DFT results

bare Ru(0001) surface, loss peak (mostly the C-H stretch of CH3 bonded to N; the 3rd highest in wavenumber of 3 such) in the infrared difference spectrum (after less before, reacting groups only, field normal to the surface, 20 cm-1 line width) of the step NMe2* → MeN=CH2* + H* (earlier: NMe2 is adsorbed alone), 1.0 nm² supercell
functional: r2SCAN+rVV10
remark: not checked against measurements; the product may have lower forms
IIR lost per cell (one line of equal height): 10 km/mol

α-cristobalite SiO2(101) surface with 4.9 single silanol groups per nm², loss peak (mostly the O-H stretch of OH bonded to Hf and Si) in the infrared difference spectrum (after less before, reacting groups only, field normal to the surface, 20 cm-1 line width) of the step Hf-O-H* + Ti(OMe)4 → Hf-O-Ti(OMe)3* + MeOH (earlier: HfCl4 binds at O-H and loses Cl as HCl, then H2O replaces the grafted group's Cl with OH, releasing HCl (three times)), 1.6 nm² supercell
functional: r2SCAN+rVV10
remark: not checked against measurements; the product may have lower forms
IIR lost per cell (one line of equal height): 14 km/mol

β-Si3N4(0001) with 6.0 NH2 and 6.0 NH per nm², loss peak (mostly the scissor of NH2 bonded to Si) in the infrared difference spectrum (after less before, reacting groups only, field normal to the surface, 20 cm-1 line width) of the step Mo(CO)6 → Mo(CO)5* + CO, 1.5 nm² cell
functional: r2SCAN+rVV10
remark: not checked against measurements; the product may have lower forms
IIR lost per cell (one line of equal height): 110 km/mol

H-terminated Si(110) (apart from the reaction site), loss peak (mostly the Si-H stretch of SiH bonded to Ge and two Si) in the infrared difference spectrum (after less before, reacting groups only, field normal to the surface, 20 cm-1 line width) of the step SiH3CH3(g) → SiH2CH3* + H* (at two bonded surface atoms (bare Ge and bare Ge)), 1.3 nm² supercell
functional: r2SCAN+rVV10
remark: not checked against measurements; the product may have lower forms
IIR lost per cell (one line of equal height): 9.8 km/mol